DFT results

## trigonal Fe5NiRh4 (space group P3m1, #156)
r2SCAN+rVV10 results
density of states within about 0.2 eV of the Fermi level: 1.108 states/eV per atom
spin polarisation near the Fermi level: -37.17 %
largest spin moment on one atom: 3.111 μB

## monoclinic V3CoP4 (space group Pm, #6)
DFT-HSE06 results
density of states within about 0.2 eV of the Fermi level: 0.414 states/eV per atom